Simulation summary

When a thin (110)-oriented layer of ScAuAgGa (approximately 9 Å thick, with Zn on the outermost Ag sites) is calculated with DFT-r2SCAN, the work function φ is 4.04 eV.

We ran DFT-r2SCAN on Pd6Ag5Bi(010) surface [#65] (12.5-Å-thick slab) and found that its work function φ is 4.57 eV.

When the (110) surface of Y4NbN5 [I4] (15.8 Å film) is calculated with r2SCAN+SOC, the work function φ is 2.43 eV.

When Co3Al4(11-20) surface [#160] (5.4-Å-thick slab) is calculated with WC, the work function φ is 4.05 eV.

When Sc5GeS4(100) surface [#87] (8.2-Å-thick slab) is calculated with DFT-r2SCAN, the work function φ is 3.03 eV.

When a thin (100)-oriented layer of WCo3 (film thickness ca. 8 Å, {0001} surface in the underlying hexagonal setting, Cu substitution at the outermost Co positions) is calculated with DFT-r2SCAN, the work function φ is 5.10 eV.

We ran DFT-PBEsol on Ti2W(010) surface [#11] (4.5-Å-thick slab) and found that its work function φ is 4.44 eV.

We ran DFT-HSE06 on the (110) surface of Mg8Au3Sn2 [Cmmm] (7.6 Å film) and found that its work function φ is 3.75 eV.